Calculated properties

Calculations on RbInSn2Cl6 [C2/c, No. 15] with r2SCAN+rVV10 yield a quadrupole coupling size (In) of 78.0 MHz, a highest NQR line (In) of 12.9 MHz, a field gradient Vzz (Sn) of -15.7 ×10²¹ V/m² and a field gradient's asymmetry (Sn) of 0.14.

Calculations on NaMgTiCl6 [C2/c, No. 15] with r2SCAN+U yield a quadrupole coupling size (Mg) of 1.15 MHz, a highest NQR line (Mg) of 0.345 MHz, a field gradient Vzz (Ti) of 8.97 ×10²¹ V/m², a field gradient's asymmetry (Ti) of 0.10, a quadrupole coupling size (Ti) of 53.6 MHz and a highest NQR line (Ti) of 11.5 MHz.

Calculations on HfPtZn2 [Cmcm, No. 63] with r2SCAN yield a quadrupole coupling size (Zn) of 4.22 MHz and a highest NQR line (Zn) of 1.22 MHz.

With r2SCAN, we obtain for ordered Ba0.5Sr0.5F2 [I41/amd, No. 141] a quadrupole coupling size (Sr) of 6.57 MHz, a highest NQR line (Sr) of 1.09 MHz, a field gradient Vzz (F) of 0.69 ×10²¹ V/m² and a field gradient's asymmetry (F) of 0.48.

With r2SCAN+rVV10, we obtain for LaIn2Sb [P4/mmm] a quadrupole coupling size (In) of 237 MHz, a highest NQR line (In) of 38.4 MHz, a field gradient Vzz (Sb) of 22.8 ×10²¹ V/m², a field gradient's asymmetry (Sb) of 0.00, a quadrupole coupling size (Sb) of 299 MHz and a highest NQR line (Sb) of 89.8 MHz.

With r2SCAN+rVV10, we obtain for Ba2LaSe3 [P-3m1, No. 164] a quadrupole coupling size (La) of 12.4 MHz and a highest NQR line (La) of 2.65 MHz.

With r2SCAN, we obtain for La3PdIn5 [P-62m, No. 189] a quadrupole coupling size (Pd) of 6.03 MHz and a highest NQR line (Pd) of 1.81 MHz.

Calculations on LiPuN2 [I41/amd, No. 141] with r2SCAN yield a quadrupole coupling size (N) of 0.773 MHz and a highest NQR line (N) of 0.606 MHz.

Calculations on La2AgCuO2S2 [P-4m2, No. 115] with r2SCAN yield a quadrupole coupling size (S) of 2.32 MHz and a highest NQR line (S) of 1.22 MHz.

Calculations on Cu2CdSiTe2S2 [Fmm2] with r2SCAN yield a quadrupole coupling size (S) of 16.9 MHz and a highest NQR line (S) of 8.61 MHz.

With r2SCAN, we obtain for SrLaIr2Ge4 [Amm2, No. 38] a quadrupole coupling size (La) of 16.5 MHz and a highest NQR line (La) of 3.53 MHz.

Calculations on Tl3SrZn2F9 [P-3m1, No. 164] with r2SCAN yield a quadrupole coupling size (Zn) of 2.63 MHz and a highest NQR line (Zn) of 0.788 MHz.

With r2SCAN, we obtain for NaNiPS4 [I4/mcm, No. 140] a quadrupole coupling size (S) of 26.3 MHz and a highest NQR line (S) of 14.2 MHz.

With r2SCAN+rVV10, we obtain for CsThS2F [P21/m, No. 11] a quadrupole coupling size (Th) of 1547 MHz, a highest NQR line (Th) of 454 MHz, a field gradient Vzz (F) of 1.12 ×10²¹ V/m² and a field gradient's asymmetry (F) of 0.02.

Calculations on Sr2Cu4GeSb3 [P-4m2, No. 115] with r2SCAN yield a quadrupole coupling size (Ge) of 80.4 MHz and a highest NQR line (Ge) of 13.4 MHz.

Calculations on Sc2CuIn [P4/mmm, No. 123] with r2SCAN yield a quadrupole coupling size (Cu) of 11.1 MHz, a highest NQR line (Cu) of 5.54 MHz, a field gradient Vzz (In) of -7.64 ×10²¹ V/m², a field gradient's asymmetry (In) of 0.00, a quadrupole coupling size (In) of 143 MHz and a highest NQR line (In) of 23.8 MHz.

With r2SCAN, we obtain for ThIrAl [P-62m, No. 189] a quadrupole coupling size (Al) of 7.37 MHz and a highest NQR line (Al) of 2.02 MHz.

Calculations on ZnMnAl4Se8 [C2, No. 5] with r2SCAN yield a quadrupole coupling size (Mn) of 8.22 MHz and a highest NQR line (Mn) of 2.44 MHz.

With r2SCAN, we obtain for LaZrZn2 [P4/mmm, No. 123] a quadrupole coupling size (Zr) of 38.0 MHz, a highest NQR line (Zr) of 11.4 MHz, a field gradient Vzz (Zn) of -0.27 ×10²¹ V/m², a field gradient's asymmetry (Zn) of 0.00, a quadrupole coupling size (Zn) of 0.809 MHz and a highest NQR line (Zn) of 0.243 MHz.

With r2SCAN+U, we obtain for SrLaCoMnO6 [Cm, No. 8] a quadrupole coupling size (La) of 19.4 MHz, a highest NQR line (La) of 4.16 MHz, a field gradient Vzz (Co) of 14.6 ×10²¹ V/m², a field gradient's asymmetry (Co) of 0.03, a quadrupole coupling size (Co) of 149 MHz and a highest NQR line (Co) of 31.8 MHz.

Calculations on LiMnFeF6 [P321, No. 150] with r2SCAN+U yield a quadrupole coupling size (Mn) of 4.03 MHz and a highest NQR line (Mn) of 1.14 MHz.

Calculations on MnPdTe3 [Pm, No. 6] with r2SCAN+rVV10 yield a quadrupole coupling size (Pd) of 38.0 MHz and a highest NQR line (Pd) of 11.1 MHz.

With r2SCAN, we obtain for LaPdSn3 [Cmmm, No. 65] a quadrupole coupling size (Pd) of 54.8 MHz and a highest NQR line (Pd) of 16.3 MHz.

Calculations on KHgInCl6 [P-31c, No. 163] with r2SCAN+rVV10 yield a quadrupole coupling size (In) of 7.04 MHz, a highest NQR line (In) of 1.17 MHz, a field gradient Vzz (Cl) of -10.8 ×10²¹ V/m², a field gradient's asymmetry (Cl) of 0.64, a quadrupole coupling size (Cl) of 21.2 MHz and a highest NQR line (Cl) of 11.3 MHz.